First-principles data

Q: What does r2SCAN give for La6IrIn3 [Pnnm]?
A: The EFG Vzz (Ir) is -39.8 ×10²¹ V/m², the EFG asymmetry parameter η at the Ir site is 0.39, the abs(CQ) for Ir is 786 MHz and the highest Ir NQR frequency is 403 MHz.

Task: estimate the r2SCAN result for Al3Au2Ti3 [Pmmm].
Answer: EFG Vzz (Au) 18.6 ×10²¹ V/m², EFG asymmetry parameter η at the Au site 0.43, abs(CQ) for Au 246 MHz and highest Au NQR frequency 127 MHz

Q: What does HSE06 give for MnTl2LiCl6 [P-3m1]?
A: The calculated band gap Eg is 0.89 eV.

Task: estimate the r2SCAN result for AlMnVC [P-3m1].
Answer: elastic tensor component C12 62.9 GPa

Q: What does r2SCAN+rVV10 give for La3Au3Sb4 [I-43d] (at 300 K)?
A: The percent of lattice heat conduction due to interband phonon tunneling is 8.

Task: estimate the r2SCAN result for the 197Au Mössbauer spectrum of AuSc3C [Imma].
Answer: quadrupolar splitting for Au -1.94 mm/s, EFG Vzz (Au) -17.3 ×10²¹ V/m² and EFG asymmetry parameter η at the Au site 0.58

Q: What does GW (G0W0@HSE06) give for Ag3AsSe4 [I-42m]?
A: The calculated smallest direct gap is 0.94 eV.

Q: What does r2SCAN give for AuBaO2 [P63/mmc]?
A: The EFG Vzz (Au) is -55.1 ×10²¹ V/m² and the EFG asymmetry parameter η at the Au site is 0.00.

Task: estimate the r2SCAN + spin-orbit coupling result for MoCo5 [P-62m].
Answer: Mo orbital moment for magnetization along the c axis -0.009 μB and Mo orbital magnetic moment (spin quantization axis along a) 0.002 μB

Task: estimate the r2SCAN + spin-orbit coupling result for TaVIr2 [P4/mmm].
Answer: MAE/V 0.56 MJ/m³ and magnetic anisotropy ΔE 0.21 meV per magnetic atom

Task: estimate the HSE06 + spin-orbit coupling result for holes in YAM (Al2Y4O9) (remark: The holes are so heavy that they may hop rather than move in bands, which the calculation assumes).
Answer: peak relaxation-time-normalized power factor at 300 K 8.6 ×10¹⁰ W/(m K² s), peak relaxation-time-normalized power factor at 600 K 9.5 ×10¹⁰ W/(m K² s) and peak relaxation-time-normalized power factor at 900 K 9.2 ×10¹⁰ W/(m K² s)

Q: What does r2SCAN give for CuIrNa2H6 [P-3m1]?
A: The abs(CQ) for Ir is 53.9 MHz and the highest Ir NQR frequency is 26.9 MHz.

Q: What does r2SCAN with HSE06 band edges give for a Nb-on-Sn antisite defect (NbSn) in foordite Nb2SnO6 (remark: further charges may be stable)?
A: The ZPL for capture of a valence-band hole (initial charge state +2) is 1.35 eV, the relaxation energy for hole capture in charge state +2 is 0.66 eV, the ⟨ħω⟩ (h⁺ capture, initial q = +2) is 85 meV, the classical hole capture barrier from the configuration coordinate diagram (initial charge +2) is 0.18 eV, the photoluminescence peak energy for radiative recombination of a valence-band hole with the defect in charge state +2 is 0.69 eV and the 300 K emission peak width (FWHM) for capture of a VBM hole by the +2 charge state is 0.58 eV.

Task: estimate the HSE06 + spin-orbit coupling result for the Ge1−xSnx (x = 0.125)/GaP1−xSbx (x = 0.375) heterojunction, pseudomorphic on Ge(110) (remark: this method failed a lab check: barrier for electrons).
Answer: ΔEc (GaP0.625Sb0.375 relative to Ge0.875Sn0.125) 0.506 eV

Task: estimate the r2SCAN+U result for trigonal FePO4 (at a temperature of 300 K).
Answer: cutoff frequency for 90% of the phonon heat transport in 100 nm grains 155 cm⁻¹

Task: estimate the r2SCAN with hybrid band edges result for amorphous Al0.7Hf0.3O1N0.43 on GaN (remark: a learned potential made the glass; this method missed its lab check).
Answer: valence band offset (VBO, barrier for holes) 0.439 eV

Q: What does r2SCAN give for the 193Ir Mössbauer spectrum of IrPtSr2N2 [Pmmm]?
A: The quadrupolar splitting for Ir is -8.71 mm/s, the EFG Vzz (Ir) is -56.4 ×10²¹ V/m² and the EFG asymmetry parameter η at the Ir site is 0.10.

Task: estimate the r2SCAN+rVV10 result for the 189Os Mössbauer spectrum of CdOsBr6 [C2/m].
Answer: eQV_zz(Os) 18.99 mm/s, EFG Vzz (Os) 26.7 ×10²¹ V/m² and EFG asymmetry parameter η at the Os site 0.04

Task: estimate the r2SCAN + spin-orbit coupling result for VFeAsO6 [P42nm].
Answer: MAE/V 0.15 MJ/m³ and magnetic anisotropy ΔE 0.040 meV per magnetic atom

Task: estimate the r2SCAN+rVV10 result for NiLa2Sb4 [P-4m2].
Answer: Pugh's ratio B/G 2.75, transverse elastic wave velocity vt 1.90 km/s, average speed of sound 2.13 km/s and θ_Debye 211 K

Task: estimate the r2SCAN+U result for AcNiIrO6 [P312].
Answer: energy above hull (E_hull) 31 meV per atom, ρ_calc 7.78 g/cm^3 and DFT+SOC formation energy -1.743 eV per atom

Q: What does r2SCAN + spin-orbit coupling give for YFeCo3B [P6/mmm]?
A: The Fe orbital moment for magnetization along the c axis is 0.048 μB and the Fe orbital magnetic moment (spin quantization axis along a) is 0.054 μB.

Task: estimate the r2SCAN+U+rVV10 result for Tl2Hg2NiCl8 [C2/m].
Answer: average volume per atom 25.8 A^3/atom

Q: What does r2SCAN + spin-orbit coupling give for Ir2Fe3Y2B4 [Fmmm]?
A: The Y orbital moment for magnetization along the c axis is -0.002 μB, the Ir orbital moment for magnetization along the c axis is 0.014 μB and the Y orbital magnetic moment (spin quantization axis along a) is -0.003 μB.

Task: estimate the r2SCAN+rVV10 with HSE06 band edges result for Fm-3m CaF2(111) on C2/c Bi2Se3O10(110) (remark: this method missed its lab check).
Answer: ΔEc (CaF2 relative to Bi2Se3O10) 3.24 eV

Q: What does r2SCAN give for Ga2PtSc [Cmcm]?
A: The EFG Vzz (Pt) is 13.0 ×10²¹ V/m² and the EFG asymmetry parameter η at the Pt site is 0.08.

Task: estimate the HSE06 + spin-orbit coupling result for holes in half-Heusler RuVSb.
Answer: S (900 K, doping 1e+18 cm⁻³) 407 uV/K

Task: estimate the r2SCAN+rVV10 result for BaLa2Sb2 [P4/mbm].
Answer: EFG Vzz (Ba) 14.7 ×10²¹ V/m², EFG asymmetry parameter η at the Ba site 0.00, abs(CQ) for Ba 83.9 MHz, highest Ba NQR frequency 41.9 MHz, EFG Vzz (La) 9.89 ×10²¹ V/m² and EFG asymmetry parameter η at the La site 0.80

Q: What does r2SCAN give for Al3Cu2IrZrHf2 [Amm2]?
A: The EFG asymmetry parameter η at the Hf site is 0.27.

Task: estimate the HSE06 + spin-orbit coupling result for holes in BiN2F5 [Immm] (remark: The holes are so heavy that they may hop rather than move in bands, which the calculation assumes).
Answer: S (300 K, doping 1e+18 cm⁻³) 838 uV/K, S (300 K, doping 1e+19 cm⁻³) 640 uV/K, S (300 K, doping 1e+20 cm⁻³) 441 uV/K and S (300 K, doping 1e+21 cm⁻³) 240 uV/K

Task: estimate the r2SCAN + spin-orbit coupling result for Cr2ScS4 [Imma].
Answer: MAE/V 0.071 MJ/m³, magnetic anisotropy ΔE 0.029 meV per magnetic atom, magnetocrystalline anisotropy field μ₀H_A 0.28 T, magnetic hardness parameter √(K/(μ₀M_s²)) 0.48 and upper bound on (BH)_max 78 kJ/m³

Q: What does r2SCAN+rVV10 give for the 197Au Mössbauer spectrum of Nb2AuS4 [P3m1]?
A: The quadrupolar splitting for Au is -2.17 mm/s, the EFG Vzz (Au) is -20.5 ×10²¹ V/m² and the EFG asymmetry parameter η at the Au site is 0.00.